When BiOF(001) (P4/nmm) deposited on MgO(100) (Fm3̄m) is calculated with r2SCAN+rVV10 with HSE06 band edges (remark: this method missed its lab check), the ΔE_c (film relative to the substrate) is -3.70 eV.